{"compound": "interstitial O at the asymmetric 104° grain boundary (2 -3 5)/(-1 0 -1) in MnP-type NiSi", "system": "site ranked 49 of 156 from the most stable by a learned potential, 0.79 solute atoms per nm²", "method": "DFT (r2SCAN)", "remark": "not checked against measurements; may depend on the cell's size", "impurity segregation energy measured from its most stable position in bulk NiSi (negative if trapped) [eV]": -0.80}